compound & case & functional & remark & log10(k$_{des}$/s⁻¹) at 200 °C & log10(k$_{des}$/s⁻¹) at 300 °C & log10(k$_{des}$/s⁻¹) at 400 °C \\
\hline
SiBr$_3$N(CH$_3$)$_2$ on tetragonal MoSi$_2$(112) with Si termination & - & detailed balance with unit sticking on r2SCAN+rVV10//rev-vdW-DF2 & the same calculation in rev-vdW-DF2 missed its lab check on binding energies & 8.1 & 9.9 & 11.2 \\
adsorbed cyclo[CH(SiI$_3$)CHCHCHCH] on the Ru/Si-terminated CsCl-type RuSi(110) surface & - & detailed balance with unit sticking on optB88-vdW//rev-vdW-DF2 & the same calculation in rev-vdW-DF2 missed its lab check on binding energies & 4.1 & 6.8 & 8.7 \\
Al(CH$_3$CH(CH$_2$)CH$_3$)I2 adsorbate on Al$_3$Ta(110) with Al termination & - & detailed balance with unit sticking on rev-vdW-DF2 & this method missed its lab check on binding energies & -5.7 & -1.6 & 1.3 \\
AlH$_2$F on Al-terminated RuAl(100) & - & detailed balance with unit sticking on RPBE//rev-vdW-DF2 & the same calculation in rev-vdW-DF2 missed its lab check on binding energies & -1.9 & 1.5 & 3.8 \\
surface-bound CH$_2$CNH on IrSi (011) in the b < a < c axis setting, Si-terminated & - & detailed balance with unit sticking on optB88-vdW//rev-vdW-DF2 & the same calculation in rev-vdW-DF2 missed its lab check on binding energies & -5.3 & -1.1 & 1.8 \\
C$_2$H$_2$ on Si-terminated CoSi$_2$(111) & - & detailed balance with unit sticking on r2SCAN+rVV10//rev-vdW-DF2 & the same calculation in rev-vdW-DF2 missed its lab check on binding energies & -12.0 & -6.9 & -3.3 \\
Cu(dmap)2 adsorbed on Cu(111) & dmap: 1-dimethylamino-2-propoxide & detailed balance with unit sticking on optB88-vdW//rev-vdW-DF2 & the same calculation in rev-vdW-DF2 missed its lab check on binding energies & -8.2 & -3.6 & -0.4 \\
adsorbed Zn(C$_2$H$_5$)$_2$ on Ir(111) & - & detailed balance with unit sticking on rev-vdW-DF2 & this method missed its lab check on binding energies; some starts fell apart, so it may be short-lived & -1.2 & 2.2 & 4.6 \\
SiH$_2$I$_2$ on Si-terminated Mo$_3$Si(110) & - & detailed balance with unit sticking on RPBE//rev-vdW-DF2 & the same calculation in rev-vdW-DF2 missed its lab check on binding energies; some starts fell apart, so it may be short-lived & 8.2 & 9.8 & 10.8 \\
TaH3Cp2 adsorbed on Si-terminated TaSi2(10-12) & - & detailed balance with unit sticking on optB88-vdW//rev-vdW-DF2 & the same calculation in rev-vdW-DF2 missed its lab check on binding energies & 3.2 & 5.7 & 7.4 \\
NH3 adsorbed on Si/Ti-terminated C54-TiSi2(131) (axes a < b < c) & - & detailed balance with unit sticking on optB88-vdW//rev-vdW-DF2 & the same calculation in rev-vdW-DF2 missed its lab check on binding energies & 0.3 & 2.8 & 4.5 \\
adsorbed SiH(CH$_3$)$_3$ on Co(0001) & - & detailed balance with unit sticking on optB88-vdW//rev-vdW-DF2 & the same calculation in rev-vdW-DF2 missed its lab check on binding energies; some starts fell apart, so it may be short-lived & 10.0 & 10.8 & 11.3 \\